Simulation summary

r2SCAN+rVV10 on rev-vdW-DF2 geometries run on clean copper (111) surface, ordered monolayer of the thiol C6H5F9S (R-SH → RS* + ½ H2, R = 1H,1H,2H,2H-perfluorohexyl), packing density 2.6 molecules/nm², 1 per supercell (remark: this kind of calculation missed its lab check; without the metal adatoms that real thiolates bind; such changes were mostly too negative) finished: Φ_coated − Φ_uncoated = 0.22 eV